Task: estimate the r²SCAN+rVV10 result for 4H-SiC(0001), with one H on each top Si atom, after replacing 6.1 H per nm² by F (0.98 nm² cell) (remark: on the hexagonally stacked one of this polytype's two terraces; this method missed its lab check on level shifts).
Answer: ΔV_vac relative to the unmodified surface, referenced to the bulk-like potential in the slab interior 1.13 eV

Q: What does HSE06//r²SCAN+rVV10 give for α-cristobalite SiO2(101) with 4.9 single silanols per nm², after replacing 1.2 OH per nm² by Cl (1.63 nm² cell)?
A: The ΔV_vac relative to the unmodified surface, referenced to the bulk-like potential in the slab interior is 0.14 eV.

Task: estimate the HSE06//r²SCAN+rVV10 result for the initially bare bixbyite In2O3(111) surface at an adsorbed HBr coverage of 10.1 nm⁻² (1.78 nm² cell) (remark: a rebuilt layer, which a real surface needn't reach).
Answer: ΔV_vac relative to the unmodified surface, referenced to the bulk-like potential in the slab interior 1.79 eV

Q: What does rev-vdW-DF2//r²SCAN+rVV10 give for initially bare Si0.5Ge0.5(100), with buckled dimers (p(2×2)), after adsorbing 6.5 F per nm² (1.23 nm² cell) (remark: a rebuilt layer, which a real surface needn't reach; one random arrangement of the alloy; r2SCAN+rVV10 missed its lab check on level shifts)?
A: The ΔV_vac relative to the unmodified surface, referenced to the bulk-like potential in the slab interior is 0.87 eV.

Q: What does rev-vdW-DF2//r²SCAN+rVV10 give for 0.9 HCl per nm² adsorbed on hydroxylated wurtzite ZnO(0001) with 5.6 bridging OH per nm² (1.08 nm² cell) (remark: a rebuilt layer, which a real surface needn't reach; the polar slab has an unscreened field)?
A: The ΔV_vac relative to the unmodified surface, referenced to the bulk-like potential in the slab interior is 1.23 eV.

Task: estimate the HSE06//r²SCAN+rVV10 result for H/a-InGaZnO4 (5.2 atoms nm⁻² adsorbed on the clean surface) (1.16 nm² cell) (remark: a rebuilt layer, which a real surface needn't reach; one patch of a glass that a learned potential made).
Answer: ΔV_vac relative to the unmodified surface, referenced to the bulk-like potential in the slab interior -0.91 eV

Q: What does rev-vdW-DF2//r²SCAN+rVV10 give for AlN(0001) with 75% of the surface Al atoms terminated by NH2 and 25% by NH3, after adsorption of 8.0 HF/nm² (1.00 nm² cell) (remark: the polar slab has an unscreened field)?
A: The ΔV_vac relative to the unmodified surface, referenced to the bulk-like potential in the slab interior is 0.79 eV.

Q: What does HSE06//r²SCAN+rVV10 give for hydroxylated bixbyite Y2O3(111), with 3.1 bridging OH per nm², after adsorbing 0.5 HF per nm² (1.94 nm² cell)?
A: The ΔV_vac relative to the unmodified surface, referenced to the bulk-like potential in the slab interior is 0.07 eV.